DFT results

A substitutional Pb impurity at the Si site in LaV₂Si₂C [P4/mmm] (1 in every 8 substituted) was studied in GGA-PBEsol, where its ΔE_sub equals 1.96 eV.
Within r²SCAN, a substitutional Si impurity at the Sn site in SnPSe₃ [P2₁/c] (1 in every 8 substituted) is found to have a ΔE_sub of 1.37 eV.
A substitutional Sb impurity at the S site (site 3 of 4) in Pt₄S₄Se₃Te [Pm] (1 in every 8 substituted) was studied in r²SCAN+D3(BJ), where its ΔE_sub equals 0.35 eV.
Within GGA-PBEsol, a substitutional S impurity at the Cl site (site 1 of 2) in Zr₆NiCl₁₅ [Im3̄m] (1 in every 30 substituted) is found to have a ΔE_sub of 0.83 eV.
Within HSE, a substitutional Si impurity at the As site (site 1 of 3) in Pb₂As₃O₆Br [P2₁/m] (1 in every 12 substituted) is found to have a ΔE_sub of -1.14 eV.
Within PET-MAD-S 1.6 (machine-learned potential), a substitutional Cd impurity at the Mg site (14-fold site) in Mg₃La₄Ge [P4/mmm] (1 in every 12 substituted) is found to have a ΔE_sub of -0.52 eV.
Within optB88-vdW, Ir substituting for Cu in T′-La2CuO4 [I4/mmm] (1 in 5) (remark: doubtful: it includes the strain energy of another functional's geometry) is found to have a ΔE_sub of 0.64 eV.
A substitutional Pb impurity at the Sn site in Fe₂CoSn [F4̄3m] (1 in every 8 substituted) was studied in GGA-PBEsol, where its ΔE_sub equals 1.51 eV.